{"compound": "PbSe2", "space_group": "I4/mcm", "system": "+1.5% (001) biaxial strain", "method": "DFT (r2SCAN)", "strain normal to the (001) plane [%]": -1.314}
{"compound": "Sc3ZnAl2", "space_group": "P4/mmm", "system": "+3% biaxial strain in the (110) plane", "method": "DFT-PBEsol", "calculated band gap [eV]": 0.00}
{"compound": "CaBiSbTiO6", "space_group": "R3", "method": "PBEsol+U", "mean electron effective mass [electron masses]": 1.21}
{"compound": "Cd5S2Se2Te", "space_group": "R3m", "method": "DFT-PBEsol", "elastic constant C44 [GPa]": 12.88, "Poisson's ratio (Hill average)": 0.367, "longitudinal speed of sound in a polycrystal [km/s]": 3.638, "transverse speed of sound in a polycrystal [km/s]": 1.666, "elastic Debye temperature [K]": 184.5}
{"compound": "Ag4NiAu", "space_group": "P4/mmm", "method": "DFT-PBEsol", "formation energy [eV per atom]": 0.07}
{"compound": "InAu2Ca", "space_group": "P4/mmm", "method": "GAM", "elastic constant C13 [GPa]": 37.31, "elastic constant C33 [GPa]": 63.82, "elastic constant C44 [GPa]": 31.79, "Poisson's ratio (Hill average)": 0.277, "longitudinal speed of sound in a polycrystal [km/s]": 2.814, "transverse speed of sound in a polycrystal [km/s]": 1.564}
{"compound": "SnCaBa2Te4", "space_group": "P2/m", "method": "DFT (r2SCAN)", "volume [Å³ per atom]": 38.2}
{"compound": "TiVCN", "space_group": "R3m", "system": "at a pressure of 7.5 GPa", "method": "vdW-DF2", "volume [Å³ per atom]": 9.6}
{"compound": "AgNa3Cl3Br", "space_group": "Pm-3m", "method": "DFT-PBEsol", "formation energy [eV per atom]": -1.44}
{"compound": "alpha-cristobalite SiO2", "system": "-0.5% (001) biaxial strain", "method": "DFT (r2SCAN)", "lowest optical phonon at the zone centre (negative if imaginary) [cm⁻¹]": 54.31}
{"compound": "AlB2-type Ga2Ba", "space_group": "P6/mmm", "method": "r2SCAN+SOC", "volume [Å³ per atom]": 28.8}
{"compound": "Ca2GeO4", "space_group": "Fddd", "method": "HISS", "calculated smallest direct gap [eV]": 6.413}
{"compound": "ZrScP2", "space_group": "R-3m", "method": "DFT-PBEsol", "resistivity times mean free path, ρλ (mean over directions) [10⁻¹⁶ Ω m²]": 12.83, "resistivity times mean free path, ρλ (in the basal plane) [10⁻¹⁶ Ω m²]": 12.50, "resistivity times mean free path, ρλ (along c) [10⁻¹⁶ Ω m²]": 13.54, "Poisson's ratio (Hill average)": 0.245, "longitudinal speed of sound in a polycrystal [km/s]": 7.029, "transverse speed of sound in a polycrystal [km/s]": 4.085}
{"compound": "Ga3AlLa4", "space_group": "Cm", "system": "+1% (001) biaxial strain", "method": "DFT-PBEsol", "remark": "without LO-TO splitting", "highest zone-center phonon frequency [cm⁻¹]": 278}
{"compound": "In2C", "space_group": "P6_3/mmc", "method": "DFT-PBEsol", "remark": "without LO-TO splitting", "highest zone-center phonon frequency [cm⁻¹]": 444}
{"compound": "SnMgPbTe3", "space_group": "Imm2", "method": "mBEEF", "volume [Å³ per atom]": 30.9}